DFT results

TASK on r2SCAN geometries gives GaN (P63mc) with S on 2.08% of the N sites (9.2×10²⁰ cm⁻³) (periodic array of neutral dopants, at the undoped r2SCAN lattice, no spin-orbit coupling) (remark: the same calculation in HSE06 missed its lab check) a Fermi level above the valence band edge of 4.129 eV, a rise of the absorption edge of 1.308 eV, an optical effective mass of the electrons of 0.410 m_e and a unscreened plasma energy of 1.76 eV. DFT (r2SCAN) gives Zr-doped InGaZnO4 (R3m, 6.25% of In sites, 7.7×10²⁰ cm⁻³) (Ga and Zn on separate crystal planes, periodically arranged neutral dopants, cell fixed to the undoped r2SCAN one, spin-orbit interaction omitted) (remark: the same calculation in HSE06 missed its lab check) a Fermi level above the valence band edge of 2.761 eV, a rise of the absorption edge of 1.020 eV, an optical effective mass of the electrons of 0.394 m_e and a unscreened plasma energy of 1.64 eV. HSE06 on r2SCAN geometries predicts that InAs (F-43m) with Se replacing 3.7% of the As atoms (6.6×10²⁰ cm⁻³) (non-SOC calculation, ordered array of charge-neutral dopants, undoped r2SCAN+rVV10 cell parameters) (remark: this method missed its lab check; the sampled k-points may miss some valleys) has a Fermi level above the valence band edge of 1.760 eV, a rise of the absorption edge of 1.489 eV, an optical effective mass of the electrons of 0.236 m_e and a unscreened plasma energy of 1.96 eV. LAK on r2SCAN geometries predicts that Ge (Fd-3m) with Sb on 1.85% of the Ge sites (8.1×10²⁰ cm⁻³) (periodic array of neutral dopants, at the undoped r2SCAN lattice, no spin-orbit coupling, conduction band edge taken at L) (remark: the same calculation in HSE06 missed its lab check; the sampled k-points may miss some valleys) has a Fermi level above the valence band edge of 1.135 eV, a rise of the absorption edge of 0.378 eV, an optical effective mass of the electrons of 0.189 m_e and a unscreened plasma energy of 2.43 eV. LAK on r2SCAN geometries predicts that B-substituted ZnO (P63mc, Zn-site dopant fraction 2.78%, dopant concentration 1.2×10²¹ cm⁻³) (neutral dopants in a periodic supercell, undoped r2SCAN lattice parameters, without SOC) (remark: the same calculation in HSE06 missed its lab check) has a Fermi level above the valence band edge of 2.573 eV, a rise of the absorption edge of 1.246 eV, an optical effective mass of the electrons of 0.480 m_e and a unscreened plasma energy of 1.84 eV. HSE06 on r2SCAN geometries gives Se-substituted GaN (P63mc, N-site dopant fraction 2.78%, dopant concentration 1.2×10²¹ cm⁻³) (neutral dopants in a periodic supercell, undoped r2SCAN lattice parameters, without SOC) (remark: this method missed its lab check) a Fermi level above the valence band edge of 4.394 eV, a rise of the absorption edge of 1.394 eV, an optical effective mass of the electrons of 0.443 m_e and a unscreened plasma energy of 1.95 eV. HSE06 on r2SCAN geometries predicts that ZnO in the P63mc structure containing 8.8×10²⁰ hydrogen impurities per cubic centimeter on 2.08% of the oxygen lattice positions (periodic impurity array (q = 0), undoped r2SCAN latt. params., site sym. 3m, w/o SOC) (remark: this method missed its lab check; another form is close in energy, and other methods may prefer it) has a Fermi level above the valence band edge of 3.480 eV, a rise of the absorption edge of 1.090 eV, an optical effective mass of the electrons of 0.454 m_e and a unscreened plasma energy of 1.64 eV. LAK on r2SCAN geometries predicts that SnO2 (space group P42/mnm) with 1.56% of the O atoms replaced by Cl (8.6×10²⁰ cm⁻³) (periodic dopants (q = 0, site sym. mm2), undoped r2SCAN cell, w/o SOC) (remark: the same calculation in HSE06 missed its lab check; another form is close in energy, and other methods may prefer it) has a Fermi level above the valence band edge of 3.258 eV, a rise of the absorption edge of 1.230 eV, an optical effective mass of the electrons of 0.387 m_e and a unscreened plasma energy of 1.75 eV.